Computed values

TlNaPb2I6 in P4/mmm
functional: DFT (PBE)
formation energy per atom: -0.73 eV per atom

Cd6SSe3Te2 in No. 156
functional: Stillinger-Weber (force field)
volume per atom: 29.2 Å^3/atom

Zn2AsI in No. 160
functional: DFT (PBEsol)
GH: 13.10 GPa
polycrystalline Young's modulus (Hill): 34.37 GPa
C11: 88.53 GPa
C12: 36.82 GPa
C13: 9.39 GPa

Sr2HfNbO6 in P4/mmm
functional: DFT (PBE)
volume per atom: 13.9 Å^3/atom

Co3Pt2Cu3 in No. 99, -1% biaxial strain parallel to (001)
functional: DFT (PBEsol)
net spin moment: 0.70 μ_B/atom

Mg3Zn5S4Se4 in No. 6, uniaxial strain ε = -0.75% along [010]
functional: MACE-MPA-0 (machine-learned potential)
volume per atom: 23.1 Å^3/atom

Y4P2S3 in No. 187
functional: DFT (r2SCAN)
lattice parameter a: 8.204 Å
cell length c: 3.840 Å
mass density: 3.812 g/cm^3
nearest-neighbor distance averaged over all atoms: 2.725 Å

Li2BiNbO6 in No. 148, pressurized to 6 GPa
functional: DFT (PBE)
calculated smallest valence-to-conduction band gap at the same k-point: 1.781 eV

CuPt-ordered Al0.5Ga0.5As in No. 160
functional: DFT (PBE)
calculated smallest valence-to-conduction band gap at the same k-point: 0.668 eV

Co4Ni3Cu in No. 47, pressurized to 4 GPa
functional: DFT (r2SCAN)
net spin moment: 1.17 μ_B/atom

VTiCN in P4/mmm, -2% uniaxial strain along [001]
functional: GFN1-xTB (tight binding)
volume per atom: 8.7 Å^3/atom

WTi2 in No. 139, -0.75% biaxial strain parallel to (001)
functional: DFT (PBEsol)
calculated energy band gap: 0.00 eV